CaNb2O6 (space group #147) / HSE06, on the structure from r2SCAN, of the electrons alone, at long wavelengths / birefringence in HSE06: 0.361 / refractive index in HSE06: 1.983 [expt.: CaNb2O6 (fersmite, Pbcn): refractive index = 2.07 (at 589 nm, least principal value, natural mineral, about 6 wt% rare-earth oxides and 2 wt% TiO2)]
Ni14BeGe5(001) surface (space group #129), no spin / r2SCAN / surface energy: 2.10 J/m²
Mg3Ti2AlB12 (space group #183) / r2SCAN / bulk modulus: 189 GPa
Sc2MoTc3 (space group #194) / linear response in r2SCAN / electron-phonon coupling λ: 0.71